Simulation summary

| compound | symmetry | functional | remark | B/G | P-wave velocity VP [km s⁻¹] | transverse sound velocity [km s⁻¹] | average speed of sound [km s⁻¹] | Debye temperature TD [K] | κph,min [W/(m K)] |
|---|---|---|---|---|---|---|---|---|---|
| MgTi2(PO4)3 | R-3c | r2SCAN+U | - | 2.08 | 8.52 | 4.61 | 5.14 | 666 | 1.9 |
| NaW6CCl18 | P1 | r2SCAN+U+rVV10 | - | 1.55 | 2.62 | 1.54 | 1.71 | 176 | 0.38 |
| Eu4Bi3 | I-43d | r2SCAN+rVV10 | metallic, and in good metals electrons carry most of the heat | 1.60 | 2.91 | 1.70 | 1.89 | 174 | 0.34 |
| Sc4MgRhGa2 | R-3m | r2SCAN meta-GGA | metallic, and in good metals electrons carry most of the heat | 2.08 | 5.34 | 2.89 | 3.23 | 360 | 0.87 |
| RbZnP | P-6m2 | r2SCAN+rVV10 | - | 1.45 | 4.53 | 2.72 | 3.01 | 304 | 0.64 |
| TaON | I41md | r2SCAN meta-GGA | - | 3.02 | 5.98 | 2.87 | 3.22 | 407 | 1.2 |
| Ni4TiGeO8 | F-43m | r2SCAN+U | - | 2.49 | 7.41 | 3.79 | 4.24 | 582 | 1.8 |
| Ti3RhIr2 | Cmmm | r2SCAN meta-GGA | metallic, and in good metals electrons carry most of the heat | 2.97 | 5.34 | 2.57 | 2.89 | 351 | 0.97 |
| Ca5Si2N6 | C2/m | r2SCAN meta-GGA | - | 2.03 | 7.50 | 4.09 | 4.56 | 562 | 1.5 |
| strontium imide (SrNH) | Pnma | r2SCAN meta-GGA | - | 1.63 | 4.96 | 2.88 | 3.20 | 396 | 1.0 |
| Rh2VGa | P4/mmm | r2SCAN meta-GGA | metallic, and in good metals electrons carry most of the heat | 2.12 | 5.99 | 3.22 | 3.60 | 449 | 1.2 |
| LaMgBi2 | P4/nmm | r2SCAN+rVV10 | metallic, and in good metals electrons carry most of the heat | 1.86 | 3.27 | 1.83 | 2.04 | 195 | 0.40 |
| Ca2In3Sn4 | C2/m | r2SCAN meta-GGA | metallic, and in good metals electrons carry most of the heat | 2.17 | 3.27 | 1.74 | 1.95 | 193 | 0.42 |
| Hg2P3Br | Pbcn | r2SCAN meta-GGA | - | 2.22 | 3.49 | 1.85 | 2.07 | 213 | 0.48 |
| LiSbTeO6 | P-31c | r2SCAN meta-GGA | - | 2.18 | 4.71 | 2.51 | 2.80 | 362 | 1.0 |
| Y6As2PSe3 | C2/m | r2SCAN meta-GGA | metallic, and in good metals electrons carry most of the heat | 1.53 | 5.30 | 3.14 | 3.47 | 358 | 0.77 |